Computed values

With r²SCAN+rVV10, we obtain for a surface Ru atom (bonded to 9 Ru, and to F of the adsorbate; level with the adsorbate-free surface's top heavy atom) beside intact adsorbed SiMe3F on bare (0001)-oriented ruthenium surface (surface coverage 0.99 nm⁻²) (remark: at best metastable, as a reacted form is lower) a shortest Ru-Ru bond distance of 2.59 angstrom, a maximum bond distance r_max(Ru–Ru) of 2.72 angstrom and a Ru–F bond length to the adsorbate of 2.36 angstrom.

Calculations on the Σ19 (331)[1-10] symmetrical tilt grain boundary in body-centered cubic tantalum with PBEsol (remark: the same calculation in r2SCAN missed its lab check; may depend on the cell's size) yield a grain boundary formation energy of 1.384 J/m².

Calculations on P substituting for Al (P_Al) in 2H-aluminum nitride (charge -1, spin 1/2, about Cs symmetry, nucleus: N with 3 Al at 1.82 to 1.83 Å, 2.52 Å from the atom with the most spin) with PBEsol on HSE06 geometries (remark: this charge is never the stable one) yield a ¹⁴N isotropic hyperfine coupling constant of 44.5 MHz, a dipolar hyperfine coupling T of ¹⁴N (A∥ = A_iso + 2T) of 7.40 MHz, a ¹⁴N nuclear quadrupole coupling constant of 0.74 MHz and a Voronoi atomic spin population ρ of 0.167 electrons.

With PBEsol, we obtain for Zn on Be's site in wurtzite BeO [P63mc] (charge -2) a Zn–O distance to the 2 nearest O neighbors of 1.97 angstrom, a longitudinal force constant ΦL(Zn–O) for the 2 O atoms nearest to Zn of 7.8 eV/Å², a distance between Zn and its 3rd closest O neighbor of 2.05 angstrom, a Zn–O stretching force constant for the 3rd nearest O atom of 5.5 eV/Å², a dNN(Zn–Be) of 2.13 angstrom and a Zn–Be stretching force constant for the nearest Be atom of 6.6 eV/Å².

With rev-vdW-DF2, we obtain for the reaction SiF* → F* + Si* on Si/Ti-terminated C54-TiSi2(131) (axes a < b < c) (remark: the saddle is mainly another motion than the bond's breaking) a d(F–Si) at the transition state for the bond being cleaved of 1.67 angstrom, a magnitude of the TS imaginary frequency with the slab atoms held fixed of 71 cm-1, a q_Bader(ads) at the TS of -0.33 e and a change in forward activation energy on including zero-point energy of -0.01 eV.

Calculations on the CHCCHCHCHC* ⟶ CCHCHCHC* + CH* dissociation on the mixed Ru/Si-terminated (110) facet of RuSi (CsCl type) with harmonic transition-state theory on r²SCAN+rVV10//rev-vdW-DF2 (remark: the same calculation in rev-vdW-DF2 missed its lab check on barriers; the barrier may be too low, as DFT didn't follow the whole path) yield a log10 of the rate constant of the forward reaction in s⁻¹ at 200 °C of -2.9, a log10 of the rate constant of the forward reaction in s⁻¹ at 300 °C of -0.1, a log10 of the rate constant of the forward reaction in s⁻¹ at 400 °C of 1.9 and a log10 of the backward rate constant in site⁻¹ s⁻¹ at 300 °C and unit coverages of 4.2.

With LAK, we obtain for tetragonal ReGa3 [P4_2/mnm] (r2SCAN-optimized geometry) a Sharvin conductance per unit area through the (001) plane of 0.250 ×10¹⁵ S/m², a Sharvin conductance per unit area through the (100) plane of 0.239 ×10¹⁵ S/m², a Sharvin conductance per unit area through the (110) plane of 0.217 ×10¹⁵ S/m², a Sharvin conductance per unit area through the (101) plane of 0.241 ×10¹⁵ S/m² and a Sharvin conductance per unit area through the (111) plane of 0.238 ×10¹⁵ S/m².

With rev-vdW-DF2, we obtain for Hf substituting for W in free-standing monolayer 2H-WS2 a stable charge state at midgap Fermi level of -1 e.